Task: estimate the RPBE ΔSCF on r2SCAN+rVV10 geometries result for a C atom (bonded to H, N and 2 C; one of 2 alike) of intact adsorbed SiH3(NiPr2) on (110) surface of molybdenum with a 2×1 superstructure of oxygen in threefold hollows at half-monolayer coverage (adsorption density 0.89 nm⁻²) (remark: not checked against measurements; at best metastable, as a reacted form is lower; the hole is probably overscreened in this small cell).
Answer: core-level C 1s binding-energy shift (relative to C bonded to H, N and 2 C in gaseous SiH3(NiPr2), after adding the adsorbate-free surface's work function) -0.14 eV

Q: What does HSE06 on r2SCAN geometries give for an H atom (neighbours Zn at 1.57 Å (which has 3 O), Zn at 1.72 Å (3 O); nearest O at 2.89 and 2.90 Å) at an O vacancy holding two H (charge 0; as two H on metals; the missing O was bonded to 1 Ga and 3 Zn; nearest metals Zn at 2.0 Å, Zn at 2.1 Å, Ga at 2.6 Å, Zn at 2.8 Å and Zn at 3.3 Å) in amorphous phase of In-Ga-Zn-O with 1:3:6 cation stoichiometry (remark: such values missed their lab check, which had only other elements; a learned potential made the glass)?
A: The quadrupolar coupling C_Q(²H) is 0.069 MHz and the asymmetry ηQ of the quadrupole coupling tensor is 0.53.

Q: What does r2SCAN+rVV10 give for the reaction Si-O + HF → Si-F + H-O of one molecule with one Si-O bond in SiO2 (amorphous, Si:OH = 6:1, model formula Si36O75H6) (transition state for attack on a representative 1.61 Å Si–O bond, attacked Si coordinated by 4 O, leaving O by 2 Si at 156° to that bond) (remark: the glass is a bond-switching model; the attacked bond doesn't fully break)?
A: The distance between the attacked Si and the leaving O is 1.79 Å, the distance between the attacked Si and the F of the molecule is 1.94 Å, the separation between the incoming molecule's F and the transferred H is 1.41 Å and the O···H distance (leaving atom to transferred atom) is 1.04 Å.

Q: What does CCSD(T)//ωB97X-D3(BJ) give for the gas-phase dissociative electron attachment e⁻ + SiI3 → SiI2 + I⁻ (remark: not checked against measurements)?
A: The 0 K thermochemical threshold energy is -1.48 eV.

Task: estimate the transition-state theory on rev-vdW-DF2//r2SCAN+rVV10 result for MoCl5 adsorbed on a full inhibitor layer of (dimethylamino)trimethylsilane (bound by SiMe3(NMe2) + H* → SiC3H9* + C2H7N; 2.7 per nm²) on amorphous Al2O3 surface with an OH density of 7.2 nm⁻² (in-plane cell area 1.11 nm², pressure of the gas 10 Pa) (remark: not checked against measurements; one patch of a glass that a learned potential made; the slab has a lower form; with estimated vibrations).
Answer: log10(equilibrium coverage) of the molecularly adsorbed species at 400 °C, as a fraction of sites and with reactions neglected -9.2

Q: What does PBEsol on rescaled r2SCAN geometries give for an isolated [110] nanowire with a diameter of 0.61 nm, made of PtAl [#198] (14 atoms/cell, cell formula Al7Pt7, 300 K, I ∥ wire axis) (remark: not checked against measurements; partly reconstructed from the ideal cut)?
A: The G_ball (ΔEF = -0.2 eV) is 2.70 G₀, the G_ball (ΔEF = -0.1 eV) is 2.13 G₀, the G_ball (ΔEF = +0.1 eV) is 1.70 G₀ and the G_ball (ΔEF = +0.2 eV) is 3.47 G₀.

Task: estimate the r2SCAN+rVV10 result for the band of the Si-H stretch of SiH bonded to two C and Si (2 modes per cell) at the reacting site before the step CH3(g) + H* → CH4(g) (at a surface Si atom) on H-covered 3C-SiC(001)-2×1 (1.5 nm² cell).
Answer: mean internuclear distance r of the bonds taking part in the stretch 1.485 Å and longitudinal Cartesian force constant between the bonded atoms 16.4 eV/Å²

Task: estimate the transition-state theory on HSE06-D3(BJ)//r2SCAN+rVV10 result for the reaction [CHO2]* + Hf(NMe2)4 → NMe2* + [CHO2]Hf(NMe2)3 (Hf(NMe2)4 = tetrakis(dimethylamido)hafnium) at a full inhibitor layer of HCOOH (bound by HCOOH + NH2* → CHO2* + NH3; 4.3 per nm²) on amorphous Si3N4 with 4.3 NH2 and 4.3 NH per nm² (1.16 nm² cell, gas at 10 Pa) (remark: not checked against measurements; an unconfirmed saddle; its edge-sharing tetrahedra may be unusually reactive; one patch of a glass that a learned potential made; other bonds change too; the slab has a lower form; with estimated vibrations).
Answer: log10(r_net / s⁻¹) per site at 150 °C, competing reactions neglected -4.9, log10(r_net / s⁻¹) per site at 250 °C, competing reactions neglected -4.9 and log10(r_net / s⁻¹) per site at 350 °C, competing reactions neglected -5.0

Q: What does r2SCAN meta-GGA give for the V_Ta–B complex in TaN [#187] (B coordinated by 2 N) (remark: not checked against measurements)?
A: The Eb of interstitial B to the vacancy (no ZPE, Eb > 0 for attraction) is 4.09 eV and the interstitial B–vacancy binding energy including zero-point energy (positive = attractive) is 4.09 eV.

Q: What does r2SCAN on HSE06 geometries give for a vacancy of Mg next to a vacancy of O in MgO [Fm-3m] (charge -1, spin 1/2, about C4v symmetry, nucleus: O with 6 Mg at 2.09 to 2.11 Å, 6.33 Å from the atom with the most spin, mean of 4 alike) (remark: in a test radical the isotropic part was over 25% off the all-electron value)?
A: The ¹⁷O isotropic hyperfine coupling constant is -1.43 MHz and the b(¹⁷O) in A∥ = a + 2b is -0.14 MHz.

Task: estimate the CCSD(T)//PBE0-D3(BJ) result for the gas-phase reaction AlH2(dmap) → AlH(CH3N(CH3)CH2CH(CH2)O) + H2 (dmap: 1-dimethylamino-2-propoxide) (remark: the same calculation in ωB97M-V missed its lab check on main-group barriers).
Answer: activation enthalpy at 298 K (one step) 260.4 kJ/mol

Task: estimate the r2SCAN with a full core hole result for an O atom (neighbours Zn at 2.07 Å (which has 4 O), In at 2.14 Å (6 O), In at 2.18 Å (6 O), In at 2.18 Å (6 O)) in amorphous InZnO_x (In/Zn = 1/3) (defect-free, melt-quenched sample 4, broadened by 1 eV, energy scale aligned to the experimental peak of ZnO) (remark: not checked against measurements; a learned potential made the glass).
Answer: X-ray absorption cross-section σ at O K-edge peak 1 of 4 1.21 Mb, oxygen K-edge photoabsorption cross section at peak 2 of 4 0.82 Mb, O K-edge XANES intensity at the top of peak 3 of 4 (as a cross section) 0.66 Mb and σ_abs at the 4th of 4 O K-edge maxima 0.37 Mb

Q: What does r2SCAN-D4//ωB97X-D3(BJ) give for gaseous CrI2 (name: chromium diiodide) (remark: not checked against measurements)?
A: The first vertical ionization energy is 8.43 eV, the adiabatic IP (cation undergoes rearrangement) is 8.90 eV and the adiabatic EA is 2.91 eV.

Q: What does rev-vdW-DF2//r2SCAN+rVV10 give for the reaction Hf(PMe3)2* + 4 F* → Hf vacancy + HfF4(PMe3)2(g) at a top Hf atom (originally bonded to 6 F) on HfF4 in the amorphous phase (1.39 nm² slab cell) (remark: not checked against measurements; a state may be metastable; one site of one small amorphous model)?
A: The ΔE_des of the etch product is 2.46 eV.

Q: What does rev-vdW-DF2 give for the H-transfer step from adsorbed NH2NH to the Rh(211) surface, NH2NH* → NH2N* + H* (remark: this method missed its lab check)?
A: The activation energy (Ea) relative to the adsorbed reactant state is 1.16 eV.

Task: estimate the scalar-relativistic r2SCAN result for an isolated pair of neutral K and Pt atoms (lowest electronic state found).
Answer: splitting between the two lowest-energy electron configurations found (R = 2.2 Å) 0.50 eV

Task: estimate the ωB97M-V/SMD//B3LYP-D4 result for the aqueous-phase attack of the OH⁻ ion that cleaves the Si–N bond of Si(NH2)2F-NHSiH3 (a cluster representing silicon nitride) (explicit solvation by 3 further H2O, 1 mol dm⁻³ etchant, by an associative mechanism) (remark: this method missed its lab check; the change with temperature is unreliable; ωB97M-V's Si-N barriers are far below those from measured etch rates).
Answer: activation free energy at 80 °C (largest rise from the reactants or any earlier minimum) 62.2 kJ/mol and log10 of the per-bond transition state theory rate in s⁻¹ at 80 °C in 1 M etchant 3.7

Task: estimate the B2GP-PLYP-D3(BJ)//ωB97X-D3(BJ) result for the gas-phase dissociative electron attachment e⁻ + FeCpMe(CO) → FeMe(CO) + Cp⁻ (remark: not checked against measurements; spin-contaminated).
Answer: 0 K thermochemical threshold energy 1.12 eV

Task: estimate the DFT (PBEsol) result for La on Al's site in a stack of amorphous Al2O3 between TaN(001) electrodes with 4.8 more O per nm² (2.6 Å off the electrode's outermost plane at interface 1, site: 4 O, 8.0×10¹³ per cm²) (remark: one site in one model; includes a wider rearrangement of the stack; only its sign was checked against measurements).
Answer: change in electron barrier height, ΔΦB,n (positive = higher EWF) 0.32 eV

Q: What does scalar-relativistic ωB97M-V give for a pair of neutral Li and Mg atoms in vacuum (lowest electronic state found, head-on collision, vs. center-of-mass energy) (remark: not checked against measurements)?
A: The minimum internuclear distance at a collision energy of 1000 eV is 0.1892 Å and the minimum internuclear distance at a collision energy of 3000 eV is 0.0980 Å.

Q: What does RPBE give for a regular Ga-O bond near the interface of amorphous Al2O3 on amorphous InGaZnO4 (1.1 Å into the amorphous InGaZnO4 from interface 2, total charge 0, reaction: Ga-O + H2 → Ga-H + H-O) (remark: one path at one site in one model; may include a change elsewhere in the stack; the bonds that change differ from those named; not checked against measurements)?
A: The ΔE‡ (forward) is 0.68 eV, the Ea,rev is 0.01 eV and the ΔE_rxn is 0.67 eV.

Q: What does r2SCAN+rVV10//rev-vdW-DF2 give for NbAl3(211) surface [#139] (outer planes as cut: Nb/Al/Al/Al at depths of 0.0/0.4/0.8/1.3 Å, axes: 3.8 × 3.8 × 8.6 Å) (remark: not checked against measurements)?
A: The surface energy γ (at mid-range chemical potentials) is 2.88 J m-2.

Q: What does r2SCAN meta-GGA give for the hcp Ru(0001) / hcp Ru(0001) interface with 7 F atoms per nm² inserted (bottom layer named first, in-plane close-packed directions parallel) (remark: an idealized interface)?
A: The Bader charge per area on the F (positive = electron loss) is -4.7 e/nm².

Task: estimate the r2SCAN+SOC result for BaAl2Ge2 [I4/mmm] (r2SCAN structure).
Answer: Sharvin conductance per unit area through the (001) plane 0.123 ×10¹⁵ S/m², Sharvin conductance per unit area through the (100) plane 0.134 ×10¹⁵ S/m², Sharvin conductance per unit area through the (110) plane 0.129 ×10¹⁵ S/m², Sharvin conductance per unit area through the (101) plane 0.134 ×10¹⁵ S/m² and Sharvin conductance per unit area through the (111) plane 0.130 ×10¹⁵ S/m²